compound  symmetry  case  method  remark  result
Cd₂P₆O₁₇  P2₁/c  fluorine substituting for oxygen, Wyckoff position 4e at (0.27, 0.01, 0.34)  HSE06  By its imaginary polar vibration the perfect crystal would distort at 0 K, and these numbers are for the undistorted form  (-/+) CTL above the VBM 4.28 eV; (-/+) CTL below the CBM 2.17 eV
Zn₂CaAs₂  P-3m1  arsenic-on-zinc antisite defect  r²SCAN with HSE06 band edges  further charges may be stable  (0/+) CTL above the VBM 1.27 eV; (0/+) CTL below the CBM 0.01 eV
Mo₂InBi₃O₁₂  C2/c  vanadium substituting for indium  DD-RSH-CAM  -  (+/2+) CTL above the VBM 1.39 eV; (+/2+) CTL below the CBM 3.33 eV; (0/+) CTL above the VBM 1.52 eV; (0/+) CTL below the CBM 3.19 eV
clinobarylite (Be₂BaSi₂O₇)  -  aluminum substituting for beryllium  r²SCAN with HSE06 band edges  -  (-/+) CTL above the VBM 6.28 eV; (-/+) CTL below the CBM 1.36 eV; (3-/-) CTL above the VBM 7.44 eV; (3-/-) CTL below the CBM 0.20 eV
YMgAlSe4  Imma  N on Se's site, site 8h at 0 0.01 0.75  r²SCAN+rVV10 with HSE06 band edges  further charges may be stable  (-/0) CTL above the VBM 0.40 eV; (-/0) CTL below the CBM 0.99 eV
Bi₂Si₃O₉  P6₃/m  silicon-site vacancy  r²SCAN with HSE06 band edges  -  (-/0) CTL above the VBM 1.83 eV; (-/0) CTL below the CBM 3.26 eV; (2-/-) CTL above the VBM 1.97 eV; (2-/-) CTL below the CBM 3.12 eV; (4-/2-) CTL above the VBM 2.92 eV; (4-/2-) CTL below the CBM 2.17 eV
Pd₂La₂O₅  P4₂/m  oxygen-site vacancy, Wyckoff position 2e at (0, 0, 0.25)  DD-RSH-CAM  further charges may be stable  (+/2+) CTL above the VBM 2.46 eV; (+/2+) CTL below the CBM 1.31 eV
ordered Ga₀.₅Al₀.₅N  I-42d  aluminum-site vacancy  r²SCAN with HSE06 band edges  -  (3-/2-) CTL above the VBM 3.22 eV; (3-/2-) CTL below the CBM 1.01 eV
wolframite-type indium vanadate  P2/c  silicon substituting for vanadium  r²SCAN with HSE06 band edges  -  (-/0) CTL above the VBM 0.93 eV; (-/0) CTL below the CBM 2.11 eV
ordered ZnSe₀.₂S₀.₈  I-4m2  fluorine substituting for sulfur, crystallographic site 4f, (x, y, z) = (0, 0.5, 0.05)  HSE06  -  (-/+) CTL above the VBM 2.43 eV; (-/+) CTL below the CBM 0.62 eV
ScAl3N4  Cm  Al vacancy, site 2a at 0.24 0 0.9  HSE06  -  (3-/2-) CTL above the VBM 2.66 eV; (3-/2-) CTL below the CBM 2.36 eV
Cu2MgGeTe4  I-42m  Cu on Mg's site  DD-RSH-CAM  -  (-/0) CTL above the VBM 0.05 eV; (-/0) CTL below the CBM 1.05 eV